{"formula": "gas-phase dissociation SiMe(OSiH3) → Si(OSiH3) + CH3", "xc": "ωB97M-V//ωB97X-D3(BJ)", "remark": "not checked against measurements", "D_0 [eV]": 3.23}
{"formula": "gas-phase dissociation SiH(vinyl) → SiH + C2H3", "xc": "CCSD(T)//ωB97X-D3(BJ)", "remark": "not checked against measurements", "D_0 [eV]": 3.60}
{"formula": "reaction Cu(OAc)(g) → Cu(g) + OAc(g)", "xc": "B2GP-PLYP-D3(BJ)//ωB97X-D3(BJ)", "remark": "not checked against measurements", "D_0 [eV]": 3.41}
{"formula": "WCl + O channel of gas-phase WOCl dissociation", "xc": "r2SCAN-D4//ωB97X-D3(BJ)", "remark": "not checked against measurements", "D_0 [eV]": 7.66}